Simulation summary

Q: What does HSE06 ΔSCF on r²SCAN+rVV10 geometries give for a Cl atom (in ClOS; bonded to S, and to Hf of the surface) of reacted SOCl2 (split into ClOS (on Hf and O) and Cl (on Hf)) on clean monoclinic HfO2(-111) surface (surface concentration Γ = 0.76 nm⁻²) (remark: its lab check passed, but had no case like this; other products may be lower)?
A: The core-level Cl 2p3/2 binding energy (from the vacuum level of the adsorbate-free surface, calibrated to one measured line) is 204.20 eV.